orthorhombic LiCNS [Pnma], (010)-oriented surface, d_slab = 9.1 Å
functional: DFT-HSE06
electron affinity: 1.71 eV

monoclinic Ge5Si [P2_1/m], (010)-oriented surface, slab thickness 4.0 Å, H-passivated
functional: HISS
electron affinity: 2.51 eV

tetragonal AuCuRb2Cl6 [I4/mmm], (100)-oriented surface, d_slab = 7.0 Å
functional: DFT-PBEsol
electron affinity: 5.10 eV

monoclinic CuGeO3 (copper metagermanate) [C2/m], atomically thin sheet, 2 monolayers
functional: DFT-r2SCAN
remark: not the ground state
electron affinity: 5.66 eV

Ca2CdAs2 [Cmc21], (010) surface, 16.2 Å film
functional: DFT-PBEsol
electron affinity: 2.67 eV

monoclinic HfGeN2O [Cc], (010)-oriented surface, d_slab = 9.3 Å
functional: DFT (LDA)
remark: doubtful: the cells may differ in a second way, such as a distortion that only some of them made, so their differences needn't come from the stated change
electron affinity: 2.80 eV

orthorhombic Al2InAs3 [Cmc2_1], (100)-oriented surface, d_slab = 12.3 Å
functional: WC
electron affinity: 3.83 eV

cubic CaTiF6 (calcium fluorotitanate) [Fm-3m], (110)-oriented surface, d_slab = 11.6 Å
functional: DFT-r2SCAN
electron affinity: 4.91 eV

orthorhombic SbPS4 (antimony thiophosphate) [C222_1], (110)-oriented surface, d_slab = 10.9 Å
functional: DFT-HSE06
remark: doubtful: the cells may differ in a second way, such as a distortion that only some of them made, so their differences needn't come from the stated change
electron affinity: 3.79 eV

orthorhombic CoAgF4 [Cmmm], (010)-oriented surface, d_slab = 7.2 Å
functional: r2SCAN+rVV10
remark: not the ground state
electron affinity: 6.87 eV

ordered Cd0.6Zn0.4S, slab cut parallel to the (100) plane, thickness ≈ 8 Å, indexed as {110} in the underlying cubic cell, Te substituted for the outermost S
functional: sX-LDA
electron affinity: 3.80 eV

rhombohedral IrKS2 [R3m], (11-20)-oriented surface, d_slab = 16.6 Å
functional: r2SCAN+SOC
electron affinity: 2.74 eV

tetragonal ordered CdS0.25Se0.5Te0.25 [I-42m], (100)-oriented surface, d_slab = 15.3 Å
functional: HISS
remark: doubtful: the cell's symmetry or starting geometry may have kept it from a lower structure
electron affinity: 3.93 eV

SnWMoS6 [Cm], sheet, 2 layers
functional: rVV10
remark: doubtful
electron affinity: 5.42 eV

orthorhombic BiAgSF2 [Cmcm], (100)-oriented surface, d_slab = 7.6 Å
functional: DFT-PBEsol
electron affinity: 3.54 eV

SnTiZrS6, Br substituting for S (Br_S) (site 1 of 2) in a sheet, on 1 of 24 sublattice sites
functional: DFT-HSE06
electron affinity: 5.64 eV

monoclinic ordered Mg0.5Cd0.5Se [Cm], (010)-oriented surface, d_slab = 8.5 Å
functional: DFT-HSE06
electron affinity: 3.68 eV

rhombohedral MgZrO3 (magnesium zirconium trioxide) [R-3], (11-20)-oriented surface, d_slab = 10.7 Å
functional: DFT-r2SCAN
electron affinity: 2.62 eV

trigonal ordered In0.75Al0.25Sb [P3m1], (11-20)-oriented surface, d_slab = 11.3 Å
functional: r2SCAN+rVV10
electron affinity: 3.82 eV

post-perovskite magnesium metagermanate [Cmcm], (110)-oriented surface, d_slab = 10.8 Å
functional: DFT-HSE06
electron affinity: 3.38 eV

orthorhombic ordered CdS0.5Se0.5 [Pmmn], (100)-oriented surface, d_slab = 3.9 Å
functional: r2SCAN+D3(BJ)-ATM
electron affinity: 4.18 eV

tetragonal ScSr2O3Cl [P4/nmm], (100)-oriented surface, d_slab = 10.2 Å
functional: DFT-r2SCAN
electron affinity: 1.29 eV

rhombohedral ordered Ga0.75Al0.25P0.75Sb0.25 [R3m], (11-20)-oriented surface, d_slab = 7.9 Å
functional: sX-LDA
electron affinity: 4.21 eV

SrZnAsF, (100) film, about 8 Å thick
functional: DFT-HSE06
electron affinity: 2.27 eV